Simulation summary

formula; space group; case; functional; result
Hg4ZnS5; I-4m2; +1% uniaxial strain along [100], other dimensions held; GGA-PBEsol; calculated E_gap 0.00 eV
Ba4Cd2Sb3P; Cm, No. 8; -; r2SCAN+rVV10; electron effective mass m* 0.73 m_0
NaCaLuH6 (sodium calcium lutetium hydride); P-6, No. 174; pressurized to 5 GPa; Hartree-Fock; lowest zone-center optical phonon frequency (negative if imaginary) 41.10 cm^-1
Ga4AlN4As; I-4m2, No. 119; pressurized to 20 GPa; GGA-PBEsol; lowest zone-center optical phonon frequency (negative if imaginary) 50.14 cm^-1